Calculated properties

Q: What does HSE06 give for Mg-site Zn (Zn_Mg) in B4Co4MgSc [P4/mmm] (1/4 substitution)?
A: The electronic density of states near the Fermi level (within about 0.4 eV) is 0.216 states/eV per atom.

Q: What does MACE-MPA-0 (machine-learned potential) give for the (001) tetragonal C2Y surface (film thickness 9.2 Å)?
A: The surface energy per unit area is 1.5 J/m2.

Q: What does r2SCAN give for Sc substituting for Ti (next to 2 Au, 6 Ga and 4 Ti) in Ti6AuGa5 [Immm] (1 in 18)?
A: The lattice parameter a is 3.982 Å, the b-axis length is 7.941 Å, the c lattice constant is 11.98 Å, the ⟨d⟩ from the doped site to its 12 NNs is 2.858 Å and the lattice volume change on a per-atom basis is 0.983 %.

Q: What does PBEsol give for a neutral Cr vacancy in MoCrC [P3m1] (27-atom cell, from the pure elements)?
A: The defect formation energy is 2.9 eV.